DFT results

compound; symmetry; system; experiment; theory; result
InTaO3; R-3; -; -; r²SCAN+rVV10; "density 6.76 g/cm³; energy above competing phases 92 meV/atom; cohesive energy 6.31 eV/atom"
monoclinic Ag2 Cd1 Se2 Si1 Te2; No. 5; -; -; DFT (r2SCAN); "density 5.61 g/cm³; energy above competing phases 55 meV/atom; cohesive energy 2.96 eV/atom"
tetragonal As4 Cd1 Mg1 Si2; No. 82; -; -; r²SCAN+rVV10; "density 4.37 g/cm³; energy above competing phases -1 meV/atom; cohesive energy 3.43 eV/atom"
orthorhombic Co1 Ni2 Ti1; No. 63; -; -; DFT (r2SCAN); "density 8.13 g/cm³; energy above competing phases 28 meV/atom; cohesive energy 5.03 eV/atom; states at Fermi level 0.46 per eV per atom"
monoclinic C4 Hf2 Ti3; No. 12; -; -; DFT (r2SCAN); "density 8.16 g/cm³; energy above competing phases 66 meV/atom; cohesive energy 7.29 eV/atom; states at Fermi level 0.25 per eV per atom"
orthorhombic Mo1 N2 Pr1; No. 62; -; -; DFT (r2SCAN); "density 8.16 g/cm³; energy above competing phases 28 meV/atom; states at Fermi level 0.09 per eV per atom"
rhombohedral Cs3 Cu1 S2; No. 167; -; -; r²SCAN+rVV10; "density 3.84 g/cm³; energy above competing phases -13 meV/atom; cohesive energy 3.20 eV/atom"
tetragonal Ge3 La2 Mg1 Rh4; No. 115; -; -; DFT (r2SCAN); "density 8.21 g/cm³; energy above competing phases 2 meV/atom; cohesive energy 5.19 eV/atom; states at Fermi level 0.68 per eV per atom"
tetragonal C1 Si3; No. 115; -; -; r²SCAN+rVV10; "density 2.73 g/cm³; energy above competing phases 410 meV/atom; cohesive energy 5.29 eV/atom; states at Fermi level 0.08 per eV per atom"
monoclinic Al2 Ga1 P3; No. 9; -; -; r²SCAN+rVV10; "density 2.95 g/cm³; energy above competing phases 3 meV/atom; cohesive energy 4.18 eV/atom"
triclinic CaGe2O5; -; -; CaGe2O5 (phase not stated): density = 4.86 g/cm³; r²SCAN+rVV10; "density 4.90 g/cm³; energy above competing phases 7 meV/atom; cohesive energy 5.42 eV/atom"
cubic Al3 Fe4 Si1; No. 229; without spin polarization; -; DFT (r2SCAN); "density 6.23 g/cm³; cohesive energy 4.42 eV/atom; states at Fermi level 1.125 per eV per atom"